{"compound": "gaseous GeF(dmamp)", "system": "name: (1-dimethylamino-2-methyl-2-propoxo)fluorogermanium", "method": "G0W0@ωB97X-D3(BJ)//ωB97X-D3(BJ)", "ionization energy of occupied level 13, counted from the highest, degenerate levels grouped [eV]": 14.4, "ionization energy of occupied level 14, counted from the highest, degenerate levels grouped [eV]": 14.7, "ionization energy of occupied level 15, counted from the highest, degenerate levels grouped [eV]": 15.0, "ionization energy of occupied level 16, counted from the highest, degenerate levels grouped [eV]": 15.1, "ionization energy of occupied level 17, counted from the highest, degenerate levels grouped [eV]": 15.5, "ionization energy of occupied level 18, counted from the highest, degenerate levels grouped [eV]": 15.8}
{"compound": "α-cristobalite SiO2(101) with 4.9 single silanols per nm²", "system": "etch step (*O)3Si(OH) + HF(g) + HF(g) → (*O)3SiF + HF(g) + H2O(g) (HF replacing OH, with a second HF as the proton's relay), 1.63 nm² cell", "method": "HSE06-D3(BJ)//r2SCAN+rVV10", "remark": "r2SCAN+rVV10 missed its lab check on barriers", "intrinsic activation energy (relative to the adsorbed reactant) [eV]": 1.08}
{"compound": "HfC", "space_group": "Fm-3m", "system": "Ir migration by the vacancy mechanism, on Hf's site, paired with a vacancy of Hf", "method": "PBEsol on r2SCAN geometries", "remark": "not checked against measurements", "solute–vacancy binding energy (positive = attractive) [eV]": 1.38}
{"compound": "baddeleyite-type HfO2", "system": "La-Cu pair (La_Hf–Cu_i), charge +1, spin 1/2, about C1 symmetry, nucleus: O with 1 Cu at 1.91 Å and 3 Hf at 2.13 to 2.20 Å, 1.91 Å from the atom with the most spin", "method": "DFT-HSE06", "¹⁷O Fermi contact term [MHz]": -33.7, "electron–nuclear dipolar coupling constant T for ¹⁷O (A∥ = A_iso + 2T) [MHz]": -17.4, "¹⁷O quadrupole coupling constant [MHz]": -3.16, "quadrupole asymmetry parameter": 0.57, "atomic spin population (Voronoi partitioning) [electrons]": 0.094, "s-projected spin magnetization within the atom's PAW sphere [electrons]": 0.004}
{"compound": "outward diffusion of P at the Pd(111) surface", "system": "1.7 P atoms/nm², from its most stable site up to 2.15 Å deep to that on the surface", "method": "BEEF-vdW + harmonic transition-state theory on rescaled rev-vdW-DF2 geometries and vibrations", "remark": "not checked against measurements", "log₁₀(k/s⁻¹) at 200 °C": -0.9, "log₁₀(k/s⁻¹) at 300 °C": 1.6, "log₁₀(k/s⁻¹) at 400 °C": 3.3}
{"compound": "cubic HfN", "space_group": "Fm-3m, No. 225", "system": "vacancy-mediated Sb diffusion, on Hf's site, paired with a vacancy of Hf", "method": "DFT-r2SCAN", "Bader atomic charge of antimony in the transition-state configuration [e]": -0.37, "magnetic moment of Sb at the transition state [μB]": 0, "relaxation volume at the saddle point [Å^3]": 17.4, "shortest Sb-N interatomic distance at the saddle point [Å]": 2.43, "shortest Sb-Hf interatomic distance at the saddle point [Å]": 2.75}
{"compound": "bare Ir(111)", "system": "ordered monolayer of the amine C12H27N (R-NH2 → RNH2*, R = dodecyl), 4.49 molecules per nm², 2 per cell", "method": "rev-vdW-DF2", "remark": "not checked against measurements; a thicker slab probably binds a little more strongly", "reaction energy per molecule relative to the uncoated surface and gas-phase molecules (negative = favorable) [eV]": -2.01, "ΔE_rxn per unit area (vs uncoated surface + gas, negative if exothermic) [eV/nm²]": -9.0}
{"compound": "aqueous cleavage of the Si-H bond of SiH(CH3)2-H (a cluster model of hydrogen-rich SiC or SiCO) by HF", "system": "3 further explicit waters, etchant at 1 mol/L, direct path with no adduct", "method": "PBE0-D3(BJ)/SMD//B3LYP-D4", "remark": "this method missed its lab check", "relative Gibbs energy of the pre-reactive complex (25 °C, separated reactants as zero) [kJ/mol]": 29.0, "Gibbs free energy of activation for Si–F bond formation, Si–H bond cleavage and 4 H transfers at 25 °C relative to the separated reactants [kJ/mol]": 104.7, "G(product complex) − G(separated reactants) at 25 °C [kJ/mol]": -52.3}
{"compound": "TiO2", "space_group": "I41/amd", "system": "anatase structure, in tension along [110], other stresses relaxed", "method": "DFT-r2SCAN", "transverse strain along [001] at 1% tensile strain [%]": -0.4, "transverse strain along [001] at 2.5% tensile strain [%]": -1.0, "transverse strain along [001] at 5% tensile strain [%]": -2.0}
{"compound": "amorphous multicomponent oxide with In, Ga and Zn cations in a mole ratio of 1:1:4", "system": "O atom (bonded to 1 Ga and 3 Zn; 2.83 Å from the defect) at an O vacancy holding one H (charge -1; as H on metal; the missing O was bonded to 1 Ga and 2 Zn; nearest metals Ga at 1.6 Å, Zn at 1.7 Å, Zn at 2.3 Å, Zn at 3.1 Å and Zn at 3.2 Å)", "method": "DFT-r2SCAN", "remark": "such values missed their lab check; a learned potential made the glass; metals trap two of the electrons, and in HSE06 such forms are almost never as stable as charge +1", "¹⁷O quadrupole coupling constant (C_Q) [MHz]": 2.52, "η (EFG)": 0.38}
{"compound": "Si0.5Ge0.5(100)(2×1) with two Cl per dimer (one on each atom)", "system": "etch step (*Si)GeCl3 + H(g) → *Si• + GeHCl3(g) (H• breaking the last Ge-Si back bond, from the Ge side; once the site has reacted with 2 Cl2), at a site with one Ge that starts bonded to Cl at 2.18, Cl at 2.18, Cl at 2.20, Cl at 2.77 and Si at 2.53 Å, whose 2.53 Å bond breaks, 1.22 nm² cell", "method": "r2SCAN+rVV10", "remark": "not checked against measurements; includes the strain of a crowded layer; one random arrangement of the alloy", "ΔE_ads prior to reaction (< 0 when bound) [eV]": -0.04, "energy of the separated products relative to the separated reactants for the best site found [eV]": -3.26}
{"compound": "CuAu-ordered Ga0.5Al0.5As", "space_group": "P-4m2, No. 115", "system": "Rh replacing Al, an ordered alloy", "method": "DFT-r2SCAN", "d_NN(Rh–As) at q = -2 [Å]": 2.41, "displacement of Rh from the lattice site in charge state -2 [Å]": 0.16}
{"compound": "Si dangling bond back-bonded to three Si atoms near the HfO2/Si(001) interface", "system": "0.7 Å into the Si from interface 2, the lower (001) face of Si against HfO2, total charge 0, reaction: Si-H + NH3 → Si-NH2 + H2", "method": "HISS", "remark": "one path at one site in one model; an end point may not be fully relaxed; more than one step, with one saddle converged; not checked against measurements", "E_a (forward) [eV]": 1.20}
{"compound": "pyridine adsorbed on bare tetragonal W2N(001), of the β-Mo2N type", "system": "coverage 0.68 per nm², intact", "method": "r2SCAN+rVV10", "remark": "the surface is metastable, as it has a lower form", "shortest C_ads–W_surf bond distance [Å]": 2.21, "shortest N_ads–W_surf bond distance [Å]": 2.08, "maximum change in C–C bond length upon adsorption [Å]": 0.106, "largest change in carbon-nitrogen bond length on adsorption [Å]": 0.080}
{"compound": "tetragonal P42/nmc Hf0.5Zr0.5O2 co-doped with La on 6.25% of cation sites and H on 3.12% of anion sites", "system": "stress-free, one quasi-random Hf15Zr15La2O62H2 cell", "method": "r2SCAN+rVV10", "remark": "not checked against measurements", "shortest pseudocubic lattice parameter [Å]": 5.096, "intermediate pseudo-cubic cell parameter [Å]": 5.118, "longest pseudocubic axis [Å]": 5.209}
{"compound": "Ti on the Al site at the coincidence interface between Al3Sc(111) and Ta-terminated TaN(0001) in the WC structure", "system": "one solute atom per 0.87 nm², matched at 1:4 surface cells, rotated by 0°, TaN strained by -1.6% and -1.6%", "method": "DFT-r2SCAN", "remark": "not checked against measurements; an idealized interface, with no sites tried inside the TaN; the host has moments that may be an artifact; the conductor would break within itself first", "surface segregation energy from a substitutional site in bulk Al3Sc to the TaN fracture surface (negative if favorable) [eV]": 0.31}
{"compound": "amorphous indium-zinc oxide (1:5 In:Zn)", "system": "O atom (neighbours Zn at 1.93 Å (which has 4 O), Zn at 1.97 Å (4 O), Zn at 1.98 Å (4 O), Zn at 2.04 Å (4 O)), defect-free, quenched sample 3, 1 eV broadening, energy scale calibrated to ZnO's measured peak", "method": "r2SCAN with a full core hole", "remark": "such values missed their lab check; a learned potential made the glass", "photon energy at which the O K-edge absorption cross section first reaches 0.25 Mb [eV]": 532.13, "spectral centroid E_c of the oxygen K-edge absorption in the range 528 to 548 eV [eV]": 538.53, "location of the 1st of 3 maxima in the O K-edge absorption cross-section [eV]": 534.3, "energy position of oxygen K-edge XANES peak 2 of 3 [eV]": 536.0, "position of the 3rd of 3 oxygen K-edge X-ray absorption peaks [eV]": 537.5}
{"compound": "rhombohedral LaAlO3", "space_group": "R-3c", "system": "Ca on La's site next to N on O's site, charge +2, atom: Al with 5 O at 1.73 to 2.10 Å and 1 N at 1.84 Å, 1.8 Å from the defect", "method": "HSE06 ΔSCF on r2SCAN geometries", "remark": "such values missed their lab check, which had only other elements", "Al 2p core-electron binding energy shift (ΔCEBE) relative to the pristine lattice [eV]": 0.25}
{"compound": "hydrogen-terminated silicon (111) with one hydrogen atom on every surface atom", "system": "band of the N-C stretch of CH2 bonded to C and N (mixed with the N-C stretch of CH3 bonded to N; 3 modes per cell) at the reacting site after the step Si-H* + Hf(NEtMe)4 → Si-Hf(NEtMe)3* + HNEtMe, 1.2 nm² cell", "method": "DFT-PBEsol", "remark": "not checked against measurements; the product may have lower forms", "infrared band strength per cell for out-of-plane polarisation [km/mol]": 3.6}
{"compound": "amorphous indium-gallium oxide (1:2 In:Ga)", "system": "O atom (bonded to 1 In and 2 Ga at 1.86 to 2.08 Å), defect-free, quenched sample 5", "method": "DFT-r2SCAN", "remark": "such values missed their lab check; a learned potential made the glass", "¹⁷O quadrupole coupling constant (C_Q) [MHz]": 3.68, "η (EFG)": 0.72}
{"compound": "amorphous multicomponent oxide with In, Ga and Zn cations in a mole ratio of 1:1:2", "system": "Zn atom (bonded to 4 O at 1.86 to 2.09 Å), defect-free, quenched sample 7", "method": "HSE06 on r2SCAN geometries", "remark": "such values missed their lab check; a learned potential made the glass", "zinc-67 quadrupolar coupling C_Q [MHz]": -31.0}
{"compound": "gas-phase ligand-exchange reaction MoI4 + Zn(C2H5)2 → Mo(C2H5)I3 + Zn(C2H5)I", "method": "PBE0-D3(BJ)//ωB97X-D3(BJ)", "remark": "not checked against measurements", "molar reaction enthalpy Δ_rH at T = 298 K [kJ/mol]": -64.7}
{"compound": "the gas-phase dissociative electron attachment e⁻ + BMe2(dmp) → BMe2 + dmp⁻", "system": "dmp: 3-dimethylaminopropyl", "method": "PBE0-D3(BJ)//ωB97X-D3(BJ)", "remark": "not checked against measurements", "thermochemical threshold at 0 K [eV]": 4.85}
{"compound": "an extra Mo atom in amorphous Sc2O3", "system": "charge +2, Fermi level at mid-gap, mean over cells' lowest sites", "method": "PBEsol on r2SCAN geometries", "remark": "not checked against measurements; a learned potential made the glass; charge or spin leaves the guest in some cells; this method may prefer other sites", "E_sol (ref. bulk Mo) [eV]": 1.26, "solution energy with a gas-phase Mo atom as reference [eV]": -5.86}
{"compound": "non-crystalline SiO2 with 1 mol of OH per 6 mol of Si (simulation cell Si36O75H6)", "system": "reaction Si-OH + H2S → Si-SH + H2O of one molecule with one Si-OH bond, at one 1.61 Å bond picked as typical, with the attacked Si bonded to 4 O, and the leaving O to 1 H and 1 Si at an angle of 117° to the bond", "method": "r2SCAN on r2SCAN+rVV10 geometries", "remark": "barely checked against measurements; the glass is a bond-switching model; probably about 0.2 eV too low, to judge by coupled cluster on molecules; the highest of 2 saddles; a higher saddle may lie on the way", "saddle-point energy (isolated molecule + pristine glass taken as zero) [eV]": 1.92, "barrier height from the molecule's lowest-energy configuration adjacent to the bond [eV]": 1.84}
{"compound": "m-ZrO2", "system": "Ge-Ge pair (Ge_Zr–Ge_Zr), charge -1, spin 1/2, about C1 symmetry, nucleus: O with 1 Ge at 1.83 Å and 2 Zr at 2.11 to 2.18 Å, 1.83 Å from the atom with the most spin", "method": "PBEsol on HSE06 geometries", "remark": "this charge is never the stable one", "¹⁷O Fermi contact term [MHz]": -47.2, "electron–nuclear dipolar coupling constant T for ¹⁷O (A∥ = A_iso + 2T) [MHz]": -10.5, "¹⁷O quadrupole coupling constant [MHz]": -4.55, "atomic spin population (Voronoi partitioning) [electrons]": 0.067}
{"compound": "diffusion of the pair of substitutional Cl and a vacancy on Si sites along the (211) twin boundary in C11b MoSi2", "method": "DFT-r2SCAN", "remark": "not checked against measurements", "segregation energy relative to the same defect in bulk MoSi2 (negative = favourable) [eV]": -2.11}
{"compound": "rutile TiO2 with 1 Ti replaced by Ga and 1 interstitial lithium in a supercell of 16 formula units", "system": "lowest arrangement found, stress-free, space group Cm, the ideal rutile cell's axes a ≤ b, single domain at 0 K and fixed strain", "method": "DFT-PBEsol", "remark": "the same calculation in r2SCAN+rVV10 missed its lab check; the rutile cell can't hold a distortion that may lower it; undoped rutile TiO2 comes out much too soft", "avg. static dielectric constant κ": 123, "ε_a(0)": 96.3, "static permittivity ε_b": 102, "static permittivity ε_c": 170}
{"compound": "post-reaction complex of the gas-phase protolysis Ta(CH3O)4(OH) + H2O → Ta(CH3O)3(OH)2 + CH3OH", "system": "singlet", "method": "PW6B95-D3(BJ)//ωB97X-D3(BJ)", "remark": "not checked against measurements", "relative enthalpy ΔH at 298 K (isolated reactants taken as zero) [kJ/mol]": -38.9}
{"compound": "InGaZnO4 (amorphous, surface OH: 6.9 nm⁻²)", "system": "band of the O-H stretch of weakly hydrogen-bonded OH bonded to two Zn (one mode per cell) at the reacting site after the step O-AlCl2* + H2O → O-AlCl(OH)* + HCl (earlier: AlCl3 monomer binds at O-H and loses Cl as HCl), 1.2 nm² cell", "method": "DFT-PBEsol", "remark": "one small patch, and a learned potential made the glass; the product may have lower forms", "⟨d⟩ of the stretching bonds [Å]": 0.984}
{"compound": "Si-C scission in Si(OH)2F-CH2SiH3 by 2HF in water (SiC or SiCO cluster model)", "system": "3 further explicit waters, etchant at 1 mol/L, its parts already together, associative path", "method": "r2SCAN-D4/SMD//B3LYP-D4", "remark": "this method missed its lab check", "G(product complex) − G(separated reactants) at 25 °C [kJ/mol]": -84.8}
{"compound": "rock-salt PbS", "system": "O replacing S", "method": "DD-RSH-CAM", "remark": "this method missed its lab check", "only stable charge state q [e]": 0.00}